HISS predicts that a pair made of an oxygen monovacancy and a scandium-on-hafnium substitution in ZrHfO4 in No. 7 (on the O site with 2 Hf + 1 Zr neighbours at a mean 2.11 Å, net spin 1 μB at charge 0 and 0 μB at charge -1, in a metastable form at charge -1) (remark: such barriers missed their lab check, and real ones can be far lower) has a classical barrier to electron trapping by the defect in charge state 0, from configuration-coordinate curves of 0.06 eV and a Marcus barrier for electron capture in charge state 0 of 0.04 eV.